We ran RPBE on Ti substituting for Al at the Σ9 (221)[1-10] symmetric tilt grain boundary in CsCl-type RuAl (one solute atom per 0.80 nm²) (remark: not checked against measurements; the fracture surfaces are metastable) and found that its Rice-Wang change in the work of separation per solute atom (negative if embrittling) (solute left where the cleavage finds it) is 0.27 eV.
We ran RPBE on Mo (bcc) sigma-5 (210)[001] symmetric tilt boundary containing Au (solute coverage of one atom per 0.89 nm²) (remark: only its sign in r2SCAN was checked against measurements) and found that its Rice-Wang change in the work of separation per solute atom (negative if embrittling) (solute left where the cleavage finds it) is -0.35 eV.
We ran r2SCAN on Al substituting for Si at the coincidence interface of C54 TiSi2(001) with Ta-terminated WC-type TaN(0001) (one solute atom per 1.38 nm², matched at 7:19 surface cells, rotated by 4.2°, TaN strained by -1.2% and -1.8%, with a the shortest axis and c the longest) (remark: this method missed its lab check; an idealized interface, with no sites tried inside the TaN; the host has moments that may be an artifact; the conductor would break within itself first) and found that its Rice-Wang change in the work of separation per solute atom (negative if embrittling) (solute on the TiSi2 fracture surface) is -0.48 eV and its change in the work of separation per area (solute on the TiSi2 fracture surface) is -0.06 J/m².
We ran RPBE on C54 TiSi$_{2}$ with Ag substituted on Ti sites at the (113) twin boundary (A = 0.72 nm² per solute, unit cell set with c > b > a) (remark: not checked against measurements; may depend strongly on the coverage; the fracture surfaces are metastable) and found that its Rice-Wang change in the work of separation per solute atom (negative if embrittling) (solute at its most stable site on either fracture surface) is -1.35 eV.
When Cr at the Σ5 (210)[001] symmetric tilt grain boundary in fcc Cu (one solute atom per 0.86 nm²) is calculated with RPBE (remark: only its sign in r2SCAN was checked against measurements), the Rice-Wang change in the work of separation per solute atom (negative if embrittling) (solute at its most stable site on either fracture surface) is 0.33 eV.
We ran r2SCAN on silver at the coincidence-lattice interface of iridium (111) with the titanium-terminated (111) face of TiN (1 solute per 1.02 nm², 16:13 surface unit cell match, twist angle 13.9°, TiN strain 0.8% and 0.8%) (remark: this method missed its lab check; an idealized interface, with no sites tried inside the TiN; the conductor would break within itself first) and found that its Rice-Wang change in the work of separation per solute atom (negative if embrittling) (solute on the Ir fracture surface) is -1.03 eV and its change in the work of separation per area (solute on the Ir fracture surface) is -0.16 J/m².
We ran r2SCAN on zirconium at the coincidence-lattice interface of rhodium (111) with the nitrogen-terminated (111) face of TiN (1 solute per 1.00 nm², 16:13 surface unit cell match, twist angle 13.9°, TiN strain -0.4% and -0.4%) (remark: this method missed its lab check; an idealized interface, with no sites tried inside the TiN; the host has moments that may be an artifact) and found that its Rice-Wang change in the work of separation per solute atom (negative if embrittling) (solute on the Rh fracture surface) is 1.30 eV and its change in the work of separation per area (solute on the Rh fracture surface) is 0.21 J/m².
When Ag substituting for Al at the (211) twin boundary in θ-CuAl2 (one solute atom per 0.74 nm²) is calculated with RPBE (remark: not checked against measurements), the Rice-Wang change in the work of separation per solute atom (negative if embrittling) (solute at its most stable site on either fracture surface) is -0.35 eV.
When Cu segregant at the O-terminated Ir(111)/SiO$_{2}$(0001) coincidence interface (SiO$_{2}$ as α-quartz) (1 solute per 0.83 nm², 13:4 surface unit cell match, twist angle 13.9°, SiO$_{2}$ strain -0.4% and -0.4%) is calculated with PBEsol (remark: the same calculation in r2SCAN missed its lab check; an idealized interface, with no sites tried inside the SiO2; the partner has distorted; may depend strongly on the coverage; the fracture surfaces are metastable; the bare oxygen-rich face may have a lower form), the Rice-Wang change in the work of separation per solute atom (negative if embrittling) (solute on the Ir fracture surface) is 0.42 eV.
We ran PBEsol on tin at the Mo(110)//bcc Ta(110) coincidence interphase boundary (Γ = 1/0.63 atoms/nm², 9:8 interface supercell, twisted by 19.5°, Ta lattice strained 1.1% and 1.1%) (remark: the same calculation in r2SCAN missed its lab check; an idealized interface, with no sites tried inside the Ta; an atom of the conductor has entered the other material) and found that its Rice-Wang change in the work of separation per solute atom (negative if embrittling) (solute on the Mo fracture surface) is -2.86 eV.
We ran PBEsol on Mo substituting for Al at the Σ5 (310)[001] symmetric tilt grain boundary in CsCl-type IrAl (one solute atom per 0.85 nm²) (remark: not checked against measurements) and found that its Rice-Wang change in the work of separation per solute atom (negative if embrittling) (solute left where the cleavage finds it) is 1.12 eV.
When Pd impurity at the coincidence-matched Cu(111)/bilayer-graphene heterointerface (0.66 nm² per solute atom, 12:13 coincidence of surface unit cells, 16.1° in-plane rotation, strain in graphene of -1.5% and -1.5%) is calculated with RPBE+D4 (remark: the same calculation in r2SCAN missed its lab check; an idealized interface, with no sites tried inside the graphene), the Rice-Wang change in the work of separation per solute atom (negative if embrittling) (solute on the Cu fracture surface) is 0.07 eV.
When Al substituting for Si at the coincidence interface of tetragonal MoSi2(110) with Si-terminated 3C-SiC(111) (one solute atom per 0.71 nm², matched at 4:9 surface cells, rotated by 0.1°, SiC strained by -2% and -2.3%) is calculated with RPBE (remark: the same calculation in r2SCAN missed its lab check; an idealized interface, with no sites tried inside the SiC; includes a transfer of charge that parted faces wouldn't have), the Rice-Wang change in the work of separation per solute atom (negative if embrittling) (solute on the SiC fracture surface) is -0.27 eV.
When B in an interstitial site at the commensurate WSi$_{2}$(110)/TiN(111) interface, WSi$_{2}$ in its tetragonal form and TiN with N termination (1 solute per 0.71 nm², 4:9 surface unit cell match, twist angle 0.2°, TiN strain 1.2% and 0.4%) is calculated with r2SCAN (remark: this method missed its lab check; an idealized interface, with no sites tried inside the TiN; the fracture surfaces are metastable), the Rice-Wang change in the work of separation per solute atom (negative if embrittling) (solute on the TiN fracture surface) is -1.73 eV and the change in the work of separation per area (solute on the TiN fracture surface) is -0.39 J/m².
When Cu substituting for Ni at the coincidence interface of Pnma NiSi(010) with Ta-terminated WC-type TaN(0001) (one solute atom per 1.42 nm², matched at 5:19 surface cells, rotated by 7.4°, TaN strained by 3.5% and -3%) is calculated with RPBE (remark: the same calculation in r2SCAN missed its lab check; an idealized interface, with no sites tried inside the TaN; the conductor would break within itself first), the Rice-Wang change in the work of separation per solute atom (negative if embrittling) (solute on the TaN fracture surface) is 0.10 eV.
When Ru Σ7 (0001) twist GB (hcp) with In (solute coverage of one atom per 1.33 nm²) is calculated with r2SCAN (remark: only its sign was checked against measurements), the Rice-Wang change in the work of separation per solute atom (negative if embrittling) (solute at its most stable site on either fracture surface) is -1.72 eV and the change in the work of separation per area (solute at its most stable site on either fracture surface) is -0.21 J/m².
When Si-site Mn at the commensurate tetragonal MoSi$_{2}$(110)/TiN(111) heterointerface, Ti-terminated on the TiN side (1 solute per 0.71 nm², 4:9 surface unit cell match, twist angle 0.1°, TiN strain 0.9% and 0.6%) is calculated with PBEsol (remark: the same calculation in r2SCAN missed its lab check; an idealized interface, with no sites tried inside the TiN; the conductor would break within itself first), the Rice-Wang change in the work of separation per solute atom (negative if embrittling) (solute on the TiN fracture surface) is 1.35 eV.
When Ni at the Ir(111)/β-Si$_{3}$N$_{4}$(0001) coincidence interface (1 solute per 1.60 nm², 25:3 surface unit cell match, twist angle 30°, Si$_{3}$N$_{4}$ strain 3.2% and 3.2%) is calculated with r2SCAN (remark: this method missed its lab check; an idealized interface, with no sites tried inside the Si3N4; the fracture surfaces are metastable; includes a transfer of charge that parted faces wouldn't have), the Rice-Wang change in the work of separation per solute atom (negative if embrittling) (solute on the Si3N4 fracture surface) is 0.86 eV and the change in the work of separation per area (solute on the Si3N4 fracture surface) is 0.09 J/m².
We ran r2SCAN on Ta at the coincidence interface of Rh(111) with Ta-terminated WC-type TaN(0001) (1 solute per 1.00 nm², 16:13 surface unit cell match, twist angle 13.9°, TaN strain 1.5% and 1.5%) (remark: this method missed its lab check; an idealized interface, with no sites tried inside the TaN; the host has moments that may be an artifact; the conductor would break within itself first) and found that its Rice-Wang change in the work of separation per solute atom (negative if embrittling) (solute on the TaN fracture surface) is 3.10 eV and its change in the work of separation per area (solute on the TaN fracture surface) is 0.50 J/m².
We ran RPBE on interstitial B at the metastable form of the coincidence interface of C54 TiSi2(001) with N-terminated TiN(111) (solute density one per 1.38 nm², 7:19 coincidence cell, 4.2° rotation, TiN strained by -3.1% and -3.6%, cell setting with a shortest and c longest) (remark: the same calculation in r2SCAN missed its lab check; an idealized interface, with no sites tried inside the TiN; the clean interface may be only metastable; the fracture surfaces are metastable; may depend strongly on the coverage; the host has moments that may be an artifact; the conductor would break within itself first) and found that its Rice-Wang change in the work of separation per solute atom (negative if embrittling) (solute on the TiSi2 fracture surface) is -0.28 eV.
We ran rev-vdW-DF2 on Mn impurity at the coincidence-matched Mo(110)/bilayer-graphene heterointerface (1.12 nm² per solute atom, 16:22 coincidence of surface unit cells, 6.2° in-plane rotation, strain in graphene of -0.1% and -2.6%) (remark: the same calculation in r2SCAN missed its lab check; an idealized interface, with no sites tried inside the graphene) and found that its Rice-Wang change in the work of separation per solute atom (negative if embrittling) (solute on the Mo fracture surface) is 0.00 eV.
When Al_Mo at the coincidence interface of tetragonal MoSi$_{2}$(110) with elemental Ru(0001) (Γ = 1/1.24 atoms/nm², 7:19 interface supercell, twisted by 4.2°, Ru lattice strained 1.6% and 1.3%) is calculated with RPBE (remark: the same calculation in r2SCAN missed its lab check; an idealized interface, with no sites tried inside the Ru; a lower structure may exist; a lower, rearranged form isn't counted; the conductor would break within itself first), the Rice-Wang change in the work of separation per solute atom (negative if embrittling) (solute on the Ru fracture surface) is -0.43 eV.
When Cl-for-N substitution at the (10$\bar{1}$2) twin interface in WC-type TaN (solute coverage of one atom per 0.69 nm²) is calculated with RPBE (remark: not checked against measurements), the Rice-Wang change in the work of separation per solute atom (negative if embrittling) (solute at its most stable site on either fracture surface) is -4.20 eV.
We ran PBEsol on carbon at the sigma-3 (110) CSL twist boundary of body-centred cubic W (solute coverage of one atom per 0.85 nm²) (remark: only its sign in r2SCAN was checked against measurements) and found that its Rice-Wang change in the work of separation per solute atom (negative if embrittling) (solute left where the cleavage finds it) is -0.62 eV.
We ran RPBE on Ru substituting for Al at the Al$_{3}$Sc(111)/Ti-terminated TiN(111) coincidence interface (1 solute per 0.87 nm², 1:4 surface unit cell match, twist angle 0°, TiN strain -3.4% and -3.4%) (remark: the same calculation in r2SCAN missed its lab check; an idealized interface, with no sites tried inside the TiN; the conductor would break within itself first) and found that its Rice-Wang change in the work of separation per solute atom (negative if embrittling) (solute on the Al3Sc fracture surface) is 0.18 eV.
We ran PBEsol on Ni solute atom at the Σ3 (112) symmetric tilt grain boundary about [1$\bar{1}$0] in fcc Rh (solute coverage of one atom per 0.71 nm²) (remark: only its sign in r2SCAN was checked against measurements) and found that its Rice-Wang change in the work of separation per solute atom (negative if embrittling) (solute left where the cleavage finds it) is 0.03 eV.
When Ni impurity at the coincidence interface of (111)-oriented Rh and (0001)-oriented Ti (Γ = 1/1.00 atoms/nm², 16:13 interface supercell, twisted by 13.9°, Ti lattice strained 1.6% and 1.6%) is calculated with PBEsol (remark: the same calculation in r2SCAN missed its lab check; an idealized interface, with no sites tried inside the Ti; a lower structure may exist; the conductor would break within itself first), the Rice-Wang change in the work of separation per solute atom (negative if embrittling) (solute on the Ti fracture surface) is -0.16 eV.
When interstitial O at the metastable form of the coincidence interface of Si-terminated NiSi2(111) with N-terminated TiN(111) (1 solute per 0.88 nm², 7:12 surface unit cell match, twist angle 10.9°, TiN strain -2.8% and -2.8%) is calculated with PBEsol (remark: the same calculation in r2SCAN missed its lab check; an idealized interface, with no sites tried inside the TiN; the clean interface may be only metastable; the fracture surfaces are metastable; a lower, rearranged form on a fracture surface isn't counted; the conductor would break within itself first), the Rice-Wang change in the work of separation per solute atom (negative if embrittling) (solute on the NiSi2 fracture surface) is -1.42 eV.
When Nb at the coincidence interface of Cu(111) with N-terminated TiN(111) (one solute atom per 0.66 nm², matched at 4:3 surface cells, rotated by 30°, TiN strained by -2.4% and -2.4%) is calculated with PBEsol (remark: the same calculation in r2SCAN missed its lab check; an idealized interface, with no sites tried inside the TiN; may depend strongly on the coverage; the two sides sheared, so it depends on the coverage), the Rice-Wang change in the work of separation per solute atom (negative if embrittling) (solute on the Cu fracture surface) is 2.55 eV.
We ran PBEsol on Sn at the coincidence interface of Ir(111) with Si-terminated 3C-SiC(111) (one solute atom per 0.77 nm², matched at 4:3 surface cells, rotated by 30°, SiC strained by 1.9% and 1.9%) (remark: the same calculation in r2SCAN missed its lab check; an idealized interface, with no sites tried inside the SiC; the conductor would break within itself first; includes a transfer of charge that parted faces wouldn't have) and found that its Rice-Wang change in the work of separation per solute atom (negative if embrittling) (solute on the SiC fracture surface) is -1.58 eV.